{"formula": "delta′-SrSiO3", "sg": "P21/c", "case": "O vacancy, site 4e at 0.4 0.63 0.55, in the growth that favours it most", "xc": "r2SCAN with HSE06 band edges", "remark": "further charges may be stable", "formation energy (charge +2, Fermi level at VBM) [eV]": -5.97, "formation energy (charge +1, Fermi level at VBM) [eV]": -2.00, "formation energy (charge 0, Fermi level at VBM) [eV]": 1.13}
{"formula": "Ba5Ta4O15", "sg": "P-3m1", "case": "titanium dopant on a tantalum site (TiTa), site 2d at 1/3 2/3 0.9", "xc": "r2SCAN with HSE06 band edges", "double acceptor level (-/2-) above Ev [eV]": 4.04, "double acceptor level (-/2-) below Ec [eV]": 0.49}
{"formula": "distorted perovskite calcium hafnium sulfide", "case": "niobium dopant on a hafnium site (NbHf)", "xc": "r2SCAN with HSE06 band edges", "remark": "further charges may be stable", "ZPL (h⁺ capture at q = 0) [eV]": 1.41, "lattice reorganization energy λ (h⁺ capture, initial q = 0) [eV]": 0.34, "mean phonon energy Eph for capture of a hole by the 0 charge state [meV]": 41, "lower limit of the Huang-Rhys parameter for hole capture at q = 0": 8.3, "crossing-point barrier for nonradiative multiphonon hole capture by the center in charge state 0 [eV]": 0.84, "photoluminescence peak energy for radiative recombination of a valence-band hole with the defect in charge state 0 [eV]": 1.07}
{"formula": "MgBeO2", "sg": "Pna21", "case": "nitrogen dopant on an oxygen site (NO), site 4a at 0.11 0.15 0.43", "xc": "r2SCAN with HSE06 band edges", "emission FWHM at room temperature for electron capture in charge state 0 [eV]": 0.85}